When a Cl interstitial in Hf4CO in P21/c is calculated with r2SCAN (remark: with one O atom pushed out of its site, with the framework broken), the binding energy of one added Cl atom is 0.04 eV. When interstitial Cl in HgSn3SbP in P21/m is calculated with r2SCAN+rVV10 (remark: with one Hg atom pushed out of its site, with the framework broken), the binding energy of one added Cl atom is 1.12 eV. We ran r2SCAN on a Cl interstitial in Sc3GaN in Pm-3m and found that its binding energy of one added Cl atom is -1.00 eV, its volume that one added Cl atom takes up is 17.9 Å³ and its change of the cell's net moment with one Cl atom added is 0.00 μB. When a Cl interstitial in triclinic Sr2V2O7 is calculated with r2SCAN, the binding energy of one added Cl atom is -1.63 eV, the volume that one added Cl atom takes up is 22.0 Å³ and the change of the cell's net moment with one Cl atom added is 1 μB. When a Cl interstitial in Cd4SeS3 in Pmn21 is calculated with r2SCAN+rVV10 (remark: with the framework broken), the binding energy of one added Cl atom is -0.73 eV.